Simulation summary

## RbTa2AsS2 in P63/mmc, (0001) surface, another cut
r²SCAN+rVV10 results
surface energy: 1.29 J/m²

## Li5Pt2 in Cmmm, (130) slab
DFT (PBE) results
remark: perhaps lowered by a distortion
surface energy: 0.59 J/m²

## Ca2GaON in P4/nmm, (111) slab
r2SCAN meta-GGA results
surface energy: 0.80 J/m²

## CaLaNi4 in F-43m, (311) slab, no spin
r²SCAN+rVV10 results
surface energy: 1.45 J/m²

## ZrPS in Immm, (011) slab
DFT (PBE) results
surface energy: 0.60 J/m²

## Li4Sc5Po6Te4 in P-3m1, (0001) slab
r²SCAN+rVV10 results
surface energy: 0.18 J/m²

## BiTh2N2 in I4/mmm, (001) surface
r2SCAN meta-GGA results
surface energy: 1.16 J/m²

## RaAuBi in P-6m2, (11-22) slab
r²SCAN+rVV10 results
surface energy: 0.59 J/m²

## Ni2InGa2 in P-3m1, (01-12) surface, no spin
r2SCAN meta-GGA results
surface energy: 1.28 J/m²

## Pd3TlH in Pm-3m, (111) slab
r2SCAN meta-GGA results
surface energy: 0.98 J/m²

## YNb9 in P4/nmm, (001) slab
DFT (PBE) results
surface energy: 0.72 J/m²

## LiPt in P63/mmc, (0001) slab
DFT (PBE) results
surface energy: 1.17 J/m²